- Sc2TiNbN4 in P2/m: r2SCAN meta-GGA color coordinate L* 78, CIELAB red-green coordinate a* 7, CIE 1976 b* coordinate 41, CIELAB chroma 41
- Sc2Nb3Ge3 in Amm2: r2SCAN meta-GGA color coordinate L* 77, CIELAB red-green coordinate a* -1, CIE 1976 b* coordinate 5, CIELAB chroma 5
- rhombohedral Sc2MoAl3 in R-3m: r2SCAN meta-GGA color coordinate L* 76, CIELAB red-green coordinate a* 2, CIE 1976 b* coordinate -2, CIELAB chroma 2
- orthorhombic TiIr6Zn5 in Cmmm: r2SCAN meta-GGA color coordinate L* 74, CIELAB red-green coordinate a* 0.00, CIE 1976 b* coordinate -5, CIELAB chroma 5
- trigonal LaScNi2Sn2 in P-3m1: r2SCAN meta-GGA color coordinate L* 71, CIELAB red-green coordinate a* -1, CIE 1976 b* coordinate -2, CIELAB chroma 2
- orthorhombic Ho2RuB6 in Pbam: r2SCAN meta-GGA color coordinate L* 74, CIELAB red-green coordinate a* -1, CIE 1976 b* coordinate 1, CIELAB chroma 2
- NbSi in P212121: r2SCAN meta-GGA color coordinate L* 77, CIELAB red-green coordinate a* 1, CIE 1976 b* coordinate 3, CIELAB chroma 3
- orthorhombic Sr3Zn3Al2 in Cmcm: r2SCAN meta-GGA color coordinate L* 80, CIELAB red-green coordinate a* 1, CIE 1976 b* coordinate 3, CIELAB chroma 3
- hexagonal LaAuGe in P63mc: r2SCAN meta-GGA color coordinate L* 73, CIELAB red-green coordinate a* 5, CIE 1976 b* coordinate 0.00, CIELAB chroma 5
- ScCoB4 in Pbam: r2SCAN meta-GGA color coordinate L* 71, CIELAB red-green coordinate a* 2, CIE 1976 b* coordinate 0.00, CIELAB chroma 2
- rhombohedral ThTiPt4Al2 in R-3m: r2SCAN meta-GGA color coordinate L* 78, CIELAB red-green coordinate a* -1, CIE 1976 b* coordinate 4, CIELAB chroma 4
- orthorhombic LaPtAl in Pnma: r2SCAN meta-GGA color coordinate L* 76, CIELAB red-green coordinate a* 1, CIE 1976 b* coordinate 3, CIELAB chroma 3